DFT results

Task: estimate the HSE result for an O vacancy near the interface of amorphous HfO2 on amorphous Al2O3 (3.0 Å into the amorphous HfO2 from interface 1, at a site bonded to 3 Hf) (remark: one site in one model; a metastable level; this method missed its lab check).
Answer: defect level (+1/0) above E$_{V}$ of a-HfO$_{2}$ 3.91 eV, separation between the amorphous HfO$_{2}$ conduction-band edge and the +1/0 trap level, E$_{C}$ − E$_{t}$ 1.65 eV, defect level (+1/0) above E$_{V}$ of a-Al$_{2}$O$_{3}$ 4.07 eV and separation between the amorphous Al$_{2}$O$_{3}$ conduction-band edge and the +1/0 trap level, E$_{C}$ − E$_{t}$ 1.37 eV

Q: What does RPBE//r²SCAN+rVV10 give for the reaction Al(dmae)3* → Al vacancy + Al(dmae)3(g) (dmae = 2-dimethylaminoethoxide) at a top Al atom (originally bonded to 3 F and 3 O) on (0001) surface of fluorinated α-Al$_{2}$O$_{3}$, 10.2 F atoms/nm² (on a reconstructed surface, cell area 1.37 nm²) (remark: not checked against measurements; the surface has many rebuilt forms, and lower ones may exist)?
A: The energy required for desorption of the etch product is 2.27 eV.

Task: estimate the r²SCAN result for an In atom (with a share of the trapped electrons; neighbours O at 2.09, 2.11, 2.40 and 2.40 Å; nearest metal In at 2.80 Å; 2.63 Å from the defect) at interstitial H (charge -1; as a hydroxyl; nearest metals In at 2.5 Å, In at 2.5 Å, In at 2.6 Å, In at 2.8 Å and Ga at 3.0 Å) in a-In-Ga-O (cation ratio In:Ga = 1:1) (remark: not checked against measurements; a learned potential made the glass; metals trap two of the electrons, and in HSE06 such forms are almost never as stable as charge +1; includes a lasting rearrangement of the glass; without the cell's charged background, about 0.2 eV higher per unit of positive charge; with the core hole its sign may differ).
Answer: initial-state indium 1s core-electron binding energy minus its mean value in the film without defects 0.45 eV and initial-state In 1s core-level binding energy shift relative to the same atom in the defect-free structure 0.55 eV

Q: What does r²SCAN give for a Ga atom (bonded to 5 O; 3.68 Å from the defect) at interstitial H (charge -1; as a hydroxyl; nearest metals Ga at 2.4 Å, Ga at 2.5 Å, Ga at 2.5 Å, In at 2.9 Å and Ga at 3.2 Å) in a-In-Ga-O (cation ratio In:Ga = 1:2) (remark: not checked against measurements; a learned potential made the glass; metals trap two of the electrons, and in HSE06 such forms are almost never as stable as charge +1; without the cell's charged background, about 0.2 eV higher per unit of positive charge; with the core hole its sign may differ)?
A: The initial-state gallium 1s core-electron binding energy minus its mean value in the film without defects is 0.06 eV and the initial-state Ga 1s core-level binding energy shift relative to the same atom in the defect-free structure is 0.00 eV.

Q: What does optB88-vdW on rev-vdW-DF2 geometries give for an ordered monolayer of the thiol C12H26S (R-SH → RS* + ½ H2, R = dodecyl) on unmodified cobalt (0001) (3.81 molecules/nm², 1 per cell) (remark: not checked against measurements)?
A: The energy change per molecule on reaction of the gas with the uncoated surface (negative if energy is released) is -2.97 eV.

Q: What does rev-vdW-DF2 give for the reaction Al(CH$_{3}$)$_{2}$Cl* → Al(CH$_{3}$)Cl* + CH$_{3}$* on Al-terminated RuAl(100) whose surface already holds 6.5 CH$_{3}$ per nm² (in-plane cell area 1.07 nm²) (remark: this method missed its lab check on clean surfaces' barriers; the saddle has no imaginary mode on a rigid slab; the layer rearranges into a higher form than its reference, and a lower one may exist)?
A: The TS energy vs. gas-phase reactant is 0.87 eV.

Q: What does r²SCAN give for an In atom (neighbours O at 2.12, 2.16, 2.24 and 2.42 Å; nearest metal Zn at 3.14 Å; 2.63 Å from the defect) with the most spin in its sphere at an O vacancy holding one H (charge 0; as H on metal; the missing O was bonded to 1 In, 1 Ga and 1 Zn; nearest metals Ga at 1.7 Å, Zn at 2.2 Å, In at 2.6 Å, Zn at 3.1 Å and Zn at 3.5 Å) in amorphous InGaZnO$_{4}$ with a low mass density of 5.53 g cm⁻³ (remark: not checked against measurements; a learned potential made the glass; this method's Ga and In couplings were 30 to 70% too small in two measured radicals; the isotropic part lacks core polarization; this form is never the stable one in HSE06)?
A: The A$_{iso}$(¹¹⁵In) is 6338 MHz, the weakest principal hyperfine coupling to the indium-115 nucleus is 6249 MHz, the ¹¹⁵In A-tensor principal value (middle by absolute value) is 6257 MHz and the ¹¹⁵In hyperfine coupling tensor principal component (largest in magnitude) is 6508 MHz.

Task: estimate the PBEsol ΔSCF on r²SCAN+rVV10 geometries result for a surface Si atom (bonded to O and 2 Ge, and to C of the adsorbate; 1.3 Å below the adsorbate-free surface's top heavy atom) beside reacted C2H4 (inserted into a surface Ge-Si bond) on Si$_{0.5}$Ge$_{0.5}$(100) slab with one Si-bound OH and one Ge-bound H per dimer, alternating between the two sides of the row (coverage 0.82 × 10¹⁴ cm⁻²) (remark: one random arrangement of the alloy; other products may be lower).
Answer: Si 2p3/2 binding energy (referenced to the vacuum level of the adsorbate-free surface, calibrated to one measured line) 104.61 eV and Si 2p3/2 core-level shift with respect to the substrate line 0.85 eV